Computed values

tetragonal rutile SnO₂, rhodium dopant on a tin site, charge 0, spin 1/2, about D2h symmetry, nucleus: Sn with 6 O at 2.06 to 2.07 Å, 3.18 Å from the atom with the most spin, mean of 2 alike
functional: hybrid DFT (HSE06)
remark: the isotropic part lacks core polarization
principal ¹¹⁹Sn hyperfine value (smallest in size): 33.2 MHz
principal ¹¹⁹Sn hyperfine value (middle in size): 34.7 MHz
principal ¹¹⁹Sn hyperfine value (largest in size): 35.7 MHz